First-principles data

Compound  Space group  System  Functional  Remark  Surface energy per unit area [J/m²]
Cu2ZnSnTe2Se2 (1 0 0)  #1  -  r²SCAN  -  0.4
Ga8BiAs7  F-43m  (111) surface  r²SCAN  may be polar  0.9